First-principles data

Crystal  Symmetry  Functional  Remark  Result
HoAsO4  I41/amd  r2SCAN meta-GGA  -  number of electrons in occupied 5d states per Ho atom 1.1; occupied Ho 5d band centre relative to the VBM -2.76 eV; number of electrons in occupied 4s states per As atom 0.5; occupied As 4s band centre relative to the VBM -7.89 eV; number of electrons in occupied 4p states per As atom 1.2; occupied As 4p band centre relative to the VBM -4.39 eV
Sr₃Ag₂Si₄  C2/m, monoclinic  r2SCAN meta-GGA  metallic, and in good metals electrons carry most of the heat  ratio of bulk to shear moduli (K/G) 1.61; compressional wave velocity 4.93 km/s; shear sound velocity 2.87 km/s; vm 3.19 km/s; Debye temperature θD 327 K; κL,min 0.71 W/m-K
W₂CrIr₉  P4/mmm, tetragonal  r2SCAN meta-GGA  -  volume dependence of the magnetic moment, ∂ln m/∂ln V 1.18; bulk modulus B 342 GPa
Tl₂PbNb₂O₇  C2/m, monoclinic  r²SCAN with spin–orbit coupling  -  VB spin splitting 0.00 meV; linear spin-splitting coefficient for holes 0.00 eV Å; magnitude of the conduction-band spin splitting 0.00 meV; CB spin-splitting coefficient α 0.00 eV Å
Li₄HP₅O₁₅  P1̄, triclinic  r2SCAN meta-GGA  -  C11 69.5 GPa; C12 30.5 GPa; C13 23.8 GPa; C22 106 GPa; C23 30.0 GPa; C33 202 GPa
Mo₂Zn₂Al₇  C2/m, monoclinic  r2SCAN meta-GGA  -  absolute value of eQV_zz/h at the zinc nucleus 26.0 MHz; max. NQR freq. (Zn) 7.78 MHz
Mg₂AuZn  P4/mmm, tetragonal  r2SCAN meta-GGA  -  ε2^inter(3 eV) 3.4; ε2^inter(5 eV) 2.4
PdPt₈In₂  Immm, orthorhombic  r2SCAN meta-GGA  -  R at λ = 450 nm 61 %; R at λ = 550 nm 66 %; R at λ = 633 nm 68 %; R at λ = 650 nm 68 %